When amorphous Ga17Se83 is calculated with r²SCAN+rVV10 (remark: a learned potential made the glass; its conductivities tend to be high), the Cahill-Pohl minimum thermal conductivity at 300 K is 0.28 W/(m K), the Cahill-Pohl minimum thermal conductivity at high temperature is 0.28 W/(m K), the longitudinal speed of sound is 2.27 km/s and the transverse speed of sound is 1.26 km/s.